First-principles data

Compound; Space group; Method; Result
CaTiVO5; C2/c; r2SCAN+U; "Ti 3d orbital occupancy per atom 1.9; DOS-weighted average of E − E_VBM over occupied Ti 3d states -5.40 eV; V 3d orbital occupancy per atom 3.0; DOS-weighted average of E − E_VBM over occupied V 3d states -4.50 eV; O 2p orbital occupancy per atom 5.0; DOS-weighted average of E − E_VBM over occupied O 2p states -4.60 eV"
C10H9CuN2O8; P-1; r2SCAN+rVV10; "C 2p orbital occupancy per atom 2.2; DOS-weighted average of E − E_VBM over occupied C 2p states -6.82 eV; O 2p orbital occupancy per atom 4.6; DOS-weighted average of E − E_VBM over occupied O 2p states -5.66 eV"
Tl2AgMnBr5; Cmc21; r2SCAN+U+rVV10; "Tl 6s orbital occupancy per atom 1.9; DOS-weighted average of E − E_VBM over occupied Tl 6s states -3.78 eV; Tl 6p orbital occupancy per atom 0.9; Ag 4d orbital occupancy per atom 9.9; DOS-weighted average of E − E_VBM over occupied Ag 4d states -2.25 eV; Mn 3d orbital occupancy per atom 5.2"
stibivanite-2O (VSb2O5); -; r2SCAN+U; "V 3d orbital occupancy per atom 3.1; DOS-weighted average of E − E_VBM over occupied V 3d states -3.09 eV; Sb 5s orbital occupancy per atom 1.5; DOS-weighted average of E − E_VBM over occupied Sb 5s states -6.97 eV; Sb 5p orbital occupancy per atom 1.5; DOS-weighted average of E − E_VBM over occupied Sb 5p states -4.50 eV"
PaCoP; P-3m1; DFT (r2SCAN); "Pa 6d orbital occupancy per atom 3.3; Pa 5f orbital occupancy per atom 1.6; band center ε_5f − EF of occupied Pa states -1.48 eV; Co 3d orbital occupancy per atom 7.9; band center ε_3d − EF of occupied Co states -2.03 eV; P 3p orbital occupancy per atom 3.4"
ScCoGe2; Pbam; DFT (r2SCAN); "Sc 3d orbital occupancy per atom 2.0; band center ε_3d − EF of occupied Sc states -2.37 eV; Co 3d orbital occupancy per atom 7.9; band center ε_3d − EF of occupied Co states -2.06 eV; Ge 4s orbital occupancy per atom 1.4; band center ε_4s − EF of occupied Ge states -8.97 eV"
Cr3B4; Immm; DFT (r2SCAN); "Cr 3d orbital occupancy per atom 5.1; band center ε_3d − EF of occupied Cr states -2.71 eV; B 2p orbital occupancy per atom 2.6; band center ε_2p − EF of occupied B states -5.51 eV"
(NH4)2InF5; C2/c; r2SCAN+rVV10; "In 5p orbital occupancy per atom 0.5; DOS-weighted average of E − E_VBM over occupied In 5p states -2.04 eV; F 2p orbital occupancy per atom 5.7; DOS-weighted average of E − E_VBM over occupied F 2p states -0.98 eV"